Simulation summary

| Formula | Symmetry | Theory | Energy of formation [eV/atom] |
|---|---|---|---|
| Al₈Nb₃O₄₈Ta₅Ti₈ | #8 | r2SCAN | -3.19 |
| AgIn5S8 | F-43m | r²SCAN+rVV10 | -0.73 |
| BaGe₂O₅ | #64 | r2SCAN | -2.24 |
| Al₃InN₄ | #31 | HSE06 | -1.09 |
| Li₃MgO₅Sb | #2 | r2SCAN | -2.23 |
| GaGeSe | #156 | r²SCAN+D4 | -0.45 |
| CsK8Br | P3m1 | optB86b-vdW | -0.35 |
| PbRa₂ | #225 | HSE06 | -0.48 |
| InS₈Ta₆ | #147 | r2SCAN | -1.06 |
| PrRbS₃Zn | #63 | r²SCAN+rVV10 | -1.71 |
| BaBe(CN2)2 | Pnma | r²SCAN+rVV10 | -0.81 |
| Mg₂O₆TaV | #146 | r²SCAN+U | -3.00 |
| Fe₈K₅Te₁₀ | #87 | r2SCAN | -0.55 |
| Fe₄O₅ | #63 | r²SCAN+U | -1.54 |
| AsCuMg | #120 | r2SCAN | -0.42 |
| Al₈Ir₇Os | #221 | PBEsol | -0.89 |